Simulation summary

Compound	Symmetry	Theory	Calculated band gap [eV]
N6 Ti2 W1 Zr1	No. 25	DFT-r2SCAN	0.00
Bi1 O7 Ru1 Ta1	No. 5	r²SCAN+rVV10	0.00